Computed values

Formula  Symmetry  Method  Bulk modulus [GPa]
hexagonal CuMg3PdY3Zn  P-6  r2SCAN meta-GGA  64
orthorhombic Ca2LaGe4 (calcium lanthanum germanide)  Immm  r2SCAN meta-GGA  58
tetragonal LaPt2Zn2 intermetallic  P4/mmm  r2SCAN meta-GGA  120
tetragonal YNi2Zn4 intermetallic  P42/mnm  r2SCAN meta-GGA  114